Formula & Method & Remark & Result \\
\hline
the reaction Co(CH2CHCH)* → Co* + CH2CHCH* on Si-terminated CoSi2(111) & rev-vdW-DF2 & the barrier may be too low, as DFT didn't follow the whole path & Co-C distance in the transition state (breaking bond) 3.26 Å; magnitude of the transition state's imaginary frequency (rigid slab) 24 cm-1; net Bader charge on the adsorbate in the transition state -1.02 e; zero-point correction to the forward barrier -0.03 eV \\
reaction Co(EtCp)* → Co* + (EtCp)* on Co(0001) & rev-vdW-DF2 & the saddle has no imaginary mode on a rigid slab & Co-C distance in the transition state (breaking bond) 2.71 Å; net Bader charge on the adsorbate in the transition state -0.47 e; zero-point correction to the forward barrier -0.11 eV \\
decomposition of adsorbed Co(CH$_{2}$CHCH)(CO)$_{3}$ to adsorbed Co(CO)$_{3}$ and adsorbed CH$_{2}$CHCH on Al/Co-terminated CoAl(110) & rev-vdW-DF2 & the program warned about an electronic state & Co-C distance in the transition state (breaking bond) 2.69 Å; magnitude of the transition state's imaginary frequency (rigid slab) 30 cm-1; net Bader charge on the adsorbate in the transition state -1.98 e; zero-point correction to the forward barrier -0.01 eV \\